Relaxed structures from a DFT study of the reaction N-Ta(NMe2)4* + NH3 + NH3 → N-Ta(NH2)(NMe2)3* + HNMe2 + NH3 (co-reactant's ligand exchange; following N-H* + Ta(NMe2)5 → N-Ta(NMe2)4* + HNMe2; the grafted Ta is bonded to one NH of the surface) on β-Si3N4(0001) with 6.0 NH2 and 6.0 NH per nm²

They can include metastable forms, forms that only their symmetry keeps from distorting, and reference structures, such as a clean host or a free molecule. Many lattices were held, and may come from another functional. Learned potentials proposed many of the starting structures, and made any amorphous part.

A slab (8 C, 74 H, 75 N, 45 Si and 1 Ta atoms), relaxed in r2SCAN+rVV10 with the first 60 atoms held:
203
Lattice="13.1581 0 0 -6.5791 11.3953 0 0 0 27.5" pbc="T T F"
H 10.907 0.976 6
H 6.859 1.361 6
H 1.971 1.461 6
H 4.328 4.775 6
H 0.28 5.159 6
H 8.55 5.26 6
H -2.251 8.573 6
H 6.859 8.958 6
H 1.971 9.058 6
H 4.546 1.866 6.36
H -0.657 2.727 6.36
H 9.268 3.005 6.359
H -2.033 5.664 6.36
H 5.922 6.525 6.36
H 2.69 6.803 6.359
H 4.546 9.463 6.36
H -0.657 10.323 6.36
H -3.89 10.602 6.359
N 8.772 0 7.197
Si 10.487 0.212 7.197
Si 7.731 1.378 7.197
Si 1.52 2.207 7.197
N -0.203 2.392 7.197
N 4.609 2.426 7.197
N 8.752 2.779 7.197
N 2.193 3.798 7.197
Si 3.908 4.011 7.197
Si 1.152 5.177 7.197
Si 8.099 6.006 7.197
N -1.97 6.225 7.197
N 6.376 6.19 7.197
N 2.173 6.577 7.197
N -4.386 7.597 7.197
Si -2.672 7.809 7.197
Si 7.731 8.975 7.197
Si 1.52 9.804 7.197
N -0.203 9.989 7.197
N 4.609 10.023 7.197
N -4.406 10.375 7.197
N 4.386 0 8.649
N 10.985 1.02 8.649
N 1.97 1.372 8.649
N 6.782 1.406 8.649
Si 5.059 1.591 8.649
Si -1.152 2.42 8.649
Si 9.251 3.586 8.649
N -2.193 3.798 8.649
N 4.406 4.818 8.649
N 0.203 5.205 8.649
N 8.549 5.171 8.649
Si -1.52 5.39 8.649
Si 5.427 6.218 8.649
Si 2.672 7.384 8.649
N 4.386 7.597 8.649
N -2.173 8.617 8.649
N 1.97 8.969 8.649
N 6.782 9.003 8.649
Si 5.059 9.188 8.649
Si -1.152 10.017 8.649
Si -3.908 11.183 8.649
Si 10.489 0.2 10.093
Si 7.737 1.388 10.101
Si 1.507 2.209 10.103
N -0.216 2.4 10.09
N 4.61 2.408 10.093
N 8.758 2.79 10.092
N 2.188 3.803 10.133
Si 3.91 3.995 10.099
Si 1.156 5.196 10.107
Si 8.081 6.007 10.1
N -1.966 6.21 10.09
N 6.357 6.191 10.095
N 2.177 6.601 10.103
N -4.387 7.597 10.13
Si -2.666 7.797 10.096
Si 7.737 8.988 10.1
Si 1.51 9.8 10.12
N -0.217 9.978 10.099
N 4.611 10.009 10.092
N -4.4 10.389 10.092
N 2.192 11.393 10.128
N 10.996 1.01 11.531
Si 5.073 1.573 11.55
Si -1.166 2.418 11.544
N 6.787 9.02 11.549
N 1.949 1.375 11.559
N 6.792 1.425 11.552
Si 9.237 3.602 11.553
N 10.956 3.801 11.634
N 4.408 4.792 11.553
N 0.21 5.243 11.568
N 8.513 5.17 11.553
Si -1.514 5.384 11.55
Si 5.405 6.201 11.552
Si 2.668 7.414 11.567
N 4.387 7.598 11.646
N -2.163 8.585 11.554
N 1.951 8.983 11.6
Si 5.069 9.186 11.552
Si -1.152 9.991 11.565
Si -3.909 11.196 11.552
N -2.188 11.379 11.644
N 4.542 2.425 12.926
N -0.157 2.462 12.918
N 8.743 2.745 12.944
N -2.067 6.224 12.935
N 6.394 6.205 12.945
N 4.556 10.061 12.928
N -4.393 10.303 12.924
Si 10.482 0.25 12.993
Si 7.718 1.38 13.019
Si 1.532 2.215 13.024
Si 3.895 3.999 13.008
Si 1.155 5.184 13.025
Si 8.084 5.992 13.015
N 2.211 6.534 12.959
Si -2.727 7.802 12.991
Si 7.712 8.962 13.008
N -0.15 10.016 12.964
Si 1.558 9.839 13.086
N 8.78 0.035 13.153
N 2.188 3.809 13.178
N 8.734 7.58 13.16
H 4.142 1.802 13.628
H 9.509 2.672 13.618
H -0.544 3.058 13.645
H -2.549 5.589 13.577
H 3.009 6.406 13.583
H 6.059 6.89 13.623
H -3.627 10.221 13.596
H -0.486 10.74 13.605
H 4.203 9.446 13.658
H -0.645 5.845 14.301
H 1.811 0.361 14.384
N 10.935 1.157 14.379
N 2.038 1.349 14.429
N 6.721 1.274 14.419
N 4.362 4.861 14.419
N 8.658 5.174 14.428
N -2.294 8.734 14.363
N 6.725 8.918 14.428
H -1.325 9.019 14.358
H 11.929 1.294 14.514
N 0.176 5.26 14.46
H 1.79 8.103 14.523
H 6.053 2.003 14.621
H 8.367 4.215 14.565
H 5.345 5.051 14.555
N 2.016 9.101 14.607
H 6.086 9.691 14.569
H 10.525 0.694 15.189
H 7.16 0.891 15.248
H 0.713 5.706 15.206
H 3.748 7.323 15.213
H 1.64 1.74 15.282
H 3.914 4.542 15.267
H 8.592 5.714 15.281
H -2.574 8.365 15.262
H 7.256 8.737 15.271
H -0.259 9.329 15.648
H 0.515 3.67 15.757
H 5.35 7.154 15.921
H -1.202 10.76 16.098
C 4.281 7.253 16.156
C -0.556 9.957 16.483
N 0.585 3.161 16.642
H 2.681 3.178 16.644
Ta 2.301 9.396 16.613
H 9.949 1.89 16.719
H 3.957 6.322 16.656
H 11.837 0.764 16.83
H 8.353 1.165 16.943
H -1.469 3.455 16.866
H 5.336 10.389 16.888
N 3.378 11.181 16.915
H 0.34 7.465 17.015
N 1.344 7.612 17.02
N 4.04 8.408 17.001
N 0.63 10.472 17.134
C 9.397 1.094 17.238
H -1.164 9.337 17.171
C 1.846 3.493 17.278
C 4.796 11.259 17.257
C -0.552 3.577 17.446
H 1.959 4.574 17.492
H 1.778 6.824 17.485
H -0.489 4.635 17.768
H 5.943 8.207 17.877
H 6.168 0.677 18.024
H 1.933 2.962 18.231
C 4.883 8.297 18.166
H 9.477 1.323 18.317
H -0.628 2.957 18.346
C 0.227 11.217 18.301
H 4.951 11.338 18.35
H 4.651 7.386 18.752
H 4.803 9.163 18.822
H 7.656 0.217 18.856
H -0.382 10.598 18.989
N 2.316 9.327 19.073
H 1.339 9.266 19.337
H 2.766 8.476 19.389
H 2.733 10.107 19.574

A slab (8 C, 74 H, 75 N, 45 Si and 1 Ta atoms), relaxed in r2SCAN+rVV10 with the first 60 atoms held:
203
Lattice="13.1581 0 0 -6.5791 11.3953 0 0 0 27.5" pbc="T T F"
H 10.907 0.976 6
H 6.859 1.361 6
H 1.971 1.461 6
H 4.328 4.775 6
H 0.28 5.159 6
H 8.55 5.26 6
H -2.251 8.573 6
H 6.859 8.958 6
H 1.971 9.058 6
H 4.546 1.866 6.36
H -0.657 2.727 6.36
H 9.268 3.005 6.359
H -2.033 5.664 6.36
H 5.922 6.525 6.36
H 2.69 6.803 6.359
H 4.546 9.463 6.36
H -0.657 10.323 6.36
H -3.89 10.602 6.359
N 8.772 0 7.197
Si 10.487 0.212 7.197
Si 7.731 1.378 7.197
Si 1.52 2.207 7.197
N -0.203 2.392 7.197
N 4.609 2.426 7.197
N 8.752 2.779 7.197
N 2.193 3.798 7.197
Si 3.908 4.011 7.197
Si 1.152 5.177 7.197
Si 8.099 6.006 7.197
N -1.97 6.225 7.197
N 6.376 6.19 7.197
N 2.173 6.577 7.197
N -4.386 7.597 7.197
Si -2.672 7.809 7.197
Si 7.731 8.975 7.197
Si 1.52 9.804 7.197
N -0.203 9.989 7.197
N 4.609 10.023 7.197
N -4.406 10.375 7.197
N 4.386 0 8.649
N 10.985 1.02 8.649
N 1.97 1.372 8.649
N 6.782 1.406 8.649
Si 5.059 1.591 8.649
Si -1.152 2.42 8.649
Si 9.251 3.586 8.649
N -2.193 3.798 8.649
N 4.406 4.818 8.649
N 0.203 5.205 8.649
N 8.549 5.171 8.649
Si -1.52 5.39 8.649
Si 5.427 6.218 8.649
Si 2.672 7.384 8.649
N 4.386 7.597 8.649
N -2.173 8.617 8.649
N 1.97 8.969 8.649
N 6.782 9.003 8.649
Si 5.059 9.188 8.649
Si -1.152 10.017 8.649
Si -3.908 11.183 8.649
Si 10.49 0.198 10.097
Si 7.739 1.389 10.102
Si 1.506 2.21 10.1
N -0.217 2.392 10.091
N 4.614 2.413 10.091
N 8.761 2.791 10.092
N 2.191 3.802 10.131
Si 3.911 3.997 10.099
Si 1.159 5.197 10.106
Si 8.082 6.007 10.1
N -1.964 6.209 10.091
N 6.357 6.192 10.096
N 2.18 6.601 10.104
N 8.769 7.597 10.129
Si -2.667 7.794 10.096
Si 7.735 8.989 10.101
Si 1.507 9.8 10.12
N -0.219 9.982 10.095
N 4.612 10.006 10.095
N -4.403 10.39 10.093
N 2.192 11.392 10.131
N 10.994 0.998 11.545
Si 5.077 1.581 11.547
Si -1.162 2.404 11.549
Si -1.5 5.379 11.548
N -2.173 8.593 11.55
Si -3.911 11.201 11.55
N 1.95 1.377 11.554
N 6.795 1.431 11.553
Si 9.248 3.603 11.551
N -2.19 3.794 11.638
N 4.408 4.798 11.553
N 0.221 5.235 11.562
N 8.525 5.173 11.552
Si 5.409 6.205 11.555
Si 2.659 7.412 11.573
N 1.94 8.983 11.602
N 6.789 9.025 11.556
Si 5.068 9.183 11.557
Si -1.169 10 11.551
N -2.195 11.392 11.632
N 4.382 7.596 11.654
N -0.153 2.429 12.928
N 4.552 2.437 12.923
N 8.754 2.74 12.936
N -2.047 6.23 12.921
N 6.411 6.212 12.941
N -0.18 10.032 12.936
N 4.539 10.046 12.937
N -4.394 10.321 12.934
Si 10.463 0.232 13.003
Si 7.717 1.383 13.024
Si 1.54 2.215 13.013
Si 3.897 4.007 13.006
Si 1.143 5.17 13.038
Si 8.105 6.003 13.013
N 2.183 6.536 12.967
Si -2.698 7.804 12.997
Si 7.725 8.966 13.011
Si 1.509 9.837 13.08
N 8.764 0.024 13.172
N 2.193 3.805 13.181
N 8.756 7.594 13.168
H 4.153 1.805 13.618
H 9.512 2.68 13.617
H -0.487 3.13 13.592
H -2.498 5.598 13.584
H 2.959 6.443 13.625
H 6.076 6.894 13.623
H 4.152 9.42 13.641
H -3.635 10.279 13.614
H -0.559 10.683 13.622
N 10.948 1.142 14.385
N 6.735 1.323 14.429
N 2.094 1.383 14.426
N 4.367 4.873 14.423
N 0.129 5.117 14.408
N 8.676 5.177 14.423
H 1.82 8.052 14.401
N -2.236 8.656 14.421
N 6.728 8.919 14.421
H 11.942 1.325 14.454
H -0.654 5.751 14.46
H 6.078 9.686 14.543
H 1.781 0.43 14.556
H 6.056 2.043 14.619
H 8.368 4.222 14.558
H 5.357 5.037 14.552
H -1.241 8.661 14.617
N 1.897 9.065 14.583
H 10.583 0.75 15.241
H -2.738 8.338 15.242
H 7.121 0.894 15.261
H 2.008 1.923 15.278
H 3.934 4.526 15.269
H 0.38 4.693 15.296
H 8.61 5.715 15.277
H 4.369 7.024 15.34
H 7.218 8.711 15.281
H -1.047 10.288 15.555
H 4.441 8.724 15.848
H -1.925 3.535 15.911
H 0.165 6.955 16.157
C 4.279 7.704 16.196
H 5.169 0.274 16.576
H 8.953 0.891 16.635
H -0.118 1.93 16.65
H -1.915 5.158 16.608
Ta 1.711 9.145 16.6
C -1.011 10.644 16.576
N 0.149 7.815 16.698
C -1.712 4.105 16.821
N 2.976 7.583 16.835
H 5.094 7.464 16.901
H 3.167 5.499 17.027
H -0.791 7.993 17.03
H 10.682 0.922 17.063
N 0.332 10.612 17.122
N -0.308 3.939 17.181
H -1.716 10.032 17.173
C 9.698 0.511 17.337
N 3.153 10.457 17.354
C 0.012 2.565 17.533
H 10.75 3.762 17.607
C 2.869 6.38 17.614
H 1.056 2.494 17.85
H 1.835 6.224 17.933
H -0.081 4.555 17.955
H 5.158 10.471 18.035
H 6.631 1.008 18.205
H 9.482 0.943 18.331
H -0.625 2.151 18.334
C 4.17 10.064 18.309
H 4.261 8.979 18.373
C 0.308 11.345 18.371
H 3.523 6.391 18.508
H 1.269 11.313 18.88
H 0.783 7.936 19.025
N 1.491 8.663 19.044
H -0.466 10.948 19.055
H 3.949 10.452 19.323
H 2.334 8.278 19.456
H 1.167 9.416 19.641

A slab (8 C, 74 H, 75 N, 45 Si and 1 Ta atoms), relaxed in r2SCAN+rVV10 with the first 60 atoms held:
203
Lattice="13.1581 0 0 -6.5791 11.3953 0 0 0 27.5" pbc="T T F"
H 10.907 0.976 6
H 6.859 1.361 6
H 1.971 1.461 6
H 4.328 4.775 6
H 0.28 5.159 6
H 8.55 5.26 6
H -2.251 8.573 6
H 6.859 8.958 6
H 1.971 9.058 6
H 4.546 1.866 6.36
H -0.657 2.727 6.36
H 9.268 3.005 6.359
H -2.033 5.664 6.36
H 5.922 6.525 6.36
H 2.69 6.803 6.359
H 4.546 9.463 6.36
H -0.657 10.323 6.36
H -3.89 10.602 6.359
N 8.772 0 7.197
Si 10.487 0.212 7.197
Si 7.731 1.378 7.197
Si 1.52 2.207 7.197
N -0.203 2.392 7.197
N 4.609 2.426 7.197
N 8.752 2.779 7.197
N 2.193 3.798 7.197
Si 3.908 4.011 7.197
Si 1.152 5.177 7.197
Si 8.099 6.006 7.197
N -1.97 6.225 7.197
N 6.376 6.19 7.197
N 2.173 6.577 7.197
N -4.386 7.597 7.197
Si -2.672 7.809 7.197
Si 7.731 8.975 7.197
Si 1.52 9.804 7.197
N -0.203 9.989 7.197
N 4.609 10.023 7.197
N -4.406 10.375 7.197
N 4.386 0 8.649
N 10.985 1.02 8.649
N 1.97 1.372 8.649
N 6.782 1.406 8.649
Si 5.059 1.591 8.649
Si -1.152 2.42 8.649
Si 9.251 3.586 8.649
N -2.193 3.798 8.649
N 4.406 4.818 8.649
N 0.203 5.205 8.649
N 8.549 5.171 8.649
Si -1.52 5.39 8.649
Si 5.427 6.218 8.649
Si 2.672 7.384 8.649
N 4.386 7.597 8.649
N -2.173 8.617 8.649
N 1.97 8.969 8.649
N 6.782 9.003 8.649
Si 5.059 9.188 8.649
Si -1.152 10.017 8.649
Si -3.908 11.183 8.649
Si 10.49 0.198 10.097
Si 7.74 1.387 10.101
Si 1.507 2.212 10.099
N -0.217 2.393 10.092
N 4.613 2.413 10.09
N 8.763 2.789 10.092
N 2.19 3.804 10.133
Si 3.911 3.997 10.099
Si 1.158 5.198 10.107
Si 8.082 6.006 10.1
N -1.963 6.207 10.094
N 6.357 6.19 10.096
N 2.177 6.602 10.103
N -4.387 7.597 10.131
Si -2.664 7.793 10.095
Si 7.736 8.988 10.099
Si 1.507 9.798 10.126
N -0.218 9.983 10.093
N 4.612 10.006 10.093
N -4.403 10.389 10.091
N 2.192 11.392 10.132
N 10.995 0.997 11.548
Si 5.078 1.581 11.545
Si -1.163 2.403 11.548
N -2.162 8.587 11.549
Si -1.166 10.003 11.549
Si -3.912 11.203 11.546
N 1.949 1.379 11.554
N 6.797 1.434 11.553
Si 9.248 3.601 11.551
N -2.19 3.794 11.643
N 4.411 4.793 11.555
N 0.22 5.234 11.568
N 8.523 5.17 11.554
Si -1.5 5.379 11.553
Si 5.405 6.203 11.553
Si 2.655 7.415 11.571
N 4.379 7.594 11.647
N 1.932 8.982 11.611
N 6.788 9.021 11.552
Si 5.066 9.178 11.553
N -2.196 11.392 11.627
N -0.152 2.426 12.927
N 4.549 2.431 12.922
N 8.763 2.737 12.939
N -2.052 6.223 12.935
N 6.404 6.215 12.94
N 4.535 10.034 12.933
N -0.182 10.06 12.939
N -4.397 10.322 12.924
Si 10.466 0.222 13.004
Si 7.726 1.381 13.021
Si 1.543 2.213 13.017
Si 3.902 4.004 13.011
Si 1.154 5.168 13.04
Si 8.095 5.999 13.012
N 2.188 6.528 12.953
Si -2.709 7.801 12.99
Si 7.726 8.966 13.004
Si 1.512 9.828 13.112
N 8.767 0.022 13.171
N 2.197 3.8 13.187
N 8.751 7.587 13.166
H 4.151 1.798 13.616
H 9.519 2.677 13.622
H -0.523 3.065 13.627
H -2.552 5.594 13.569
H 2.947 6.466 13.63
H 6.074 6.904 13.617
H 4.124 9.407 13.624
H -3.634 10.265 13.599
H -0.513 10.803 13.558
N 10.972 1.092 14.409
N 6.733 1.32 14.42
N 2.087 1.377 14.43
N 4.382 4.86 14.425
N 8.665 5.174 14.425
H -0.707 5.644 14.404
N -2.253 8.718 14.361
N 6.737 8.928 14.413
H -1.288 9.015 14.385
H 11.974 1.238 14.457
H 8.361 4.216 14.548
H 5.368 5.055 14.538
N 0.206 5.214 14.464
H 1.747 8.075 14.459
H 6.071 9.682 14.52
H 1.775 0.423 14.555
H 6.058 2.047 14.602
N 1.878 9.079 14.62
H 4.241 7.162 15.059
H 10.646 0.598 15.235
H 0.294 4.536 15.219
H 7.14 0.924 15.258
H 1.997 1.916 15.282
H 3.966 4.523 15.283
H 8.559 5.707 15.279
H -2.661 8.508 15.26
H 7.223 8.736 15.279
H -0.846 10.307 15.47
H 4.483 8.803 15.679
H 0.478 6.829 15.861
H -1.969 3.435 16.008
C 4.321 7.767 15.971
H -0.656 7.979 16.009
N 0.208 7.644 16.427
H 5.226 7.431 16.506
C -0.916 10.579 16.515
H 5.196 0.179 16.551
H -0.212 1.681 16.633
H -1.734 5.069 16.639
H 2.722 5.606 16.594
H 8.787 1.064 16.704
Ta 1.937 9.275 16.736
N 3.149 7.659 16.818
C -1.604 4.008 16.868
H 10.513 1.336 16.993
H -1.615 9.888 17.026
N -0.189 3.721 17.076
N 0.39 10.591 17.13
N 3.314 10.714 17.145
C 9.643 0.743 17.299
C 2.993 6.34 17.372
H 0.01 7.337 17.375
C 0.046 2.339 17.469
H 5.399 10.896 17.485
H 1.105 2.192 17.698
H 10.924 3.753 17.736
H 0.182 4.341 17.788
H 3.921 5.982 17.847
H 4.701 9.312 17.904
C 4.515 10.385 17.899
H 2.197 6.332 18.12
H 6.563 0.926 18.263
H -0.548 2.02 18.341
H 9.454 1.002 18.354
C 0.277 11.27 18.409
N 1.592 8.687 18.689
H 4.411 10.707 18.949
H -0.506 10.811 19.041
H 1.212 11.241 18.964
H 2.203 8.077 19.214
H 0.848 9.014 19.291

A slab (8 C, 74 H, 75 N, 45 Si and 1 Ta atoms), relaxed in r2SCAN+rVV10 with the first 60 atoms held:
203
Lattice="13.1581 0 0 -6.5791 11.3953 0 0 0 27.5" pbc="T T F"
H 10.907 0.976 6
H 6.859 1.361 6
H 1.971 1.461 6
H 4.328 4.775 6
H 0.28 5.159 6
H 8.55 5.26 6
H -2.251 8.573 6
H 6.859 8.958 6
H 1.971 9.058 6
H 4.546 1.866 6.36
H -0.657 2.727 6.36
H 9.268 3.005 6.359
H -2.033 5.664 6.36
H 5.922 6.525 6.36
H 2.69 6.803 6.359
H 4.546 9.463 6.36
H -0.657 10.323 6.36
H -3.89 10.602 6.359
N 8.772 0 7.197
Si 10.487 0.212 7.197
Si 7.731 1.378 7.197
Si 1.52 2.207 7.197
N -0.203 2.392 7.197
N 4.609 2.426 7.197
N 8.752 2.779 7.197
N 2.193 3.798 7.197
Si 3.908 4.011 7.197
Si 1.152 5.177 7.197
Si 8.099 6.006 7.197
N -1.97 6.225 7.197
N 6.376 6.19 7.197
N 2.173 6.577 7.197
N -4.386 7.597 7.197
Si -2.672 7.809 7.197
Si 7.731 8.975 7.197
Si 1.52 9.804 7.197
N -0.203 9.989 7.197
N 4.609 10.023 7.197
N -4.406 10.375 7.197
N 4.386 0 8.649
N 10.985 1.02 8.649
N 1.97 1.372 8.649
N 6.782 1.406 8.649
Si 5.059 1.591 8.649
Si -1.152 2.42 8.649
Si 9.251 3.586 8.649
N -2.193 3.798 8.649
N 4.406 4.818 8.649
N 0.203 5.205 8.649
N 8.549 5.171 8.649
Si -1.52 5.39 8.649
Si 5.427 6.218 8.649
Si 2.672 7.384 8.649
N 4.386 7.597 8.649
N -2.173 8.617 8.649
N 1.97 8.969 8.649
N 6.782 9.003 8.649
Si 5.059 9.188 8.649
Si -1.152 10.017 8.649
Si -3.908 11.183 8.649
Si 10.488 0.196 10.095
Si 7.74 1.389 10.101
Si 1.507 2.211 10.097
N -0.215 2.389 10.088
N 4.616 2.415 10.091
N 8.765 2.789 10.09
N 2.192 3.803 10.127
Si 3.913 3.997 10.099
Si 1.161 5.197 10.099
Si 8.081 6.006 10.101
N -1.964 6.21 10.091
N 6.355 6.193 10.098
N 2.174 6.607 10.111
N 8.769 7.596 10.13
Si -2.667 7.795 10.097
Si 7.735 8.987 10.099
Si 1.506 9.797 10.131
N -0.219 9.981 10.096
N 4.608 10.002 10.094
N -4.401 10.387 10.09
N 2.191 11.39 10.133
N 10.995 0.994 11.54
N 1.958 1.375 11.546
Si 5.083 1.587 11.549
Si -1.159 2.397 11.546
Si 9.256 3.602 11.548
N 0.218 5.223 11.547
Si -1.502 5.376 11.545
Si -1.171 10.005 11.548
Si -3.906 11.201 11.543
N 4.386 0.003 11.626
N 6.8 1.44 11.552
N -2.184 3.791 11.632
N 4.405 4.8 11.556
N 8.527 5.171 11.552
Si 5.405 6.206 11.557
Si 2.639 7.412 11.593
N -2.17 8.593 11.552
N 1.923 8.985 11.632
N 6.787 9.018 11.552
Si 5.063 9.174 11.553
N 4.368 7.59 11.664
N -0.151 2.404 12.922
N 4.558 2.443 12.928
N 8.775 2.74 12.933
N -2.03 6.23 12.925
N 6.412 6.217 12.94
N 4.531 10.036 12.926
N -0.197 10.053 12.94
N -4.387 10.318 12.924
Si 10.467 0.228 12.999
Si 7.728 1.395 13.021
Si 1.54 2.202 13.006
Si 3.898 4.011 13.009
Si 1.134 5.142 13.012
Si 8.107 6 13.015
N 2.142 6.537 12.991
Si -2.69 7.802 13.001
Si 7.734 8.963 13.002
Si 1.488 9.854 13.114
N 8.765 0.03 13.165
N 2.196 3.794 13.171
N 8.763 7.59 13.169
H 4.151 1.808 13.616
H 9.531 2.678 13.618
H -0.486 3.093 13.6
H -2.474 5.597 13.593
H 2.919 6.446 13.649
H 6.079 6.901 13.621
H 4.153 9.405 13.628
H -3.627 10.27 13.604
H -0.577 10.718 13.613
N 10.962 1.09 14.398
N 2.104 1.371 14.417
N 6.747 1.363 14.416
N 4.346 4.896 14.428
N 0.081 4.965 14.365
N 8.671 5.175 14.425
N -2.225 8.666 14.419
N 6.743 8.935 14.415
H 1.794 0.415 14.538
H 11.954 1.277 14.467
H 5.334 5.085 14.547
H -0.611 5.688 14.501
H -1.225 8.763 14.546
H 6.113 9.72 14.528
H 6.056 2.079 14.578
H 8.384 4.213 14.554
H 1.677 8.156 14.61
N 1.784 9.173 14.698
H 10.612 0.597 15.217
H 0.543 4.729 15.232
H 7.108 0.933 15.26
H 2.008 1.9 15.274
H 3.939 4.526 15.279
H 8.6 5.708 15.282
H -2.655 8.321 15.269
H 7.253 8.753 15.271
H 4.191 7.161 15.413
H 4.413 8.914 15.553
H -0.927 10.252 15.59
H 0.992 6.786 15.956
C 4.286 7.997 16.123
H 5.134 0.409 16.217
H -0.755 6.793 16.252
C -0.993 10.842 16.495
H 8.596 1.464 16.633
H 10.331 1.769 16.732
C 0.232 6.943 16.721
H 5.222 7.833 16.688
Ta 1.793 9.595 16.714
N 3.139 8.095 17.003
N 3.198 11.135 16.985
H 11.864 0.083 17.096
C 9.51 1.165 17.143
N 0.318 11.037 17.097
H -1.697 10.341 17.178
N 0.327 8.263 17.292
H 3.066 6.03 17.405
H 0.346 6.145 17.478
H 4.766 9.846 17.571
C 4.495 10.898 17.603
H 6.378 1.555 17.832
C 3.122 6.998 17.933
H -1.629 8.107 18.076
C 6.724 0.571 18.192
H 9.436 1.45 18.208
C -0.603 8.37 18.385
H 4.037 6.959 18.55
H 2.261 7.06 18.602
H 7.644 0.751 18.745
H 4.506 11.223 18.661
H -0.627 9.381 18.793
H 5.956 0.219 18.906
N 2.056 9.667 19.137
H -0.352 7.668 19.208
H 2.986 9.362 19.444
H 5.377 8.651 19.464
H 1.93 10.608 19.497
H 1.381 9.082 19.62
N 4.874 8.848 20.323
H 5.375 9.6 20.783
H 4.973 8.026 20.911
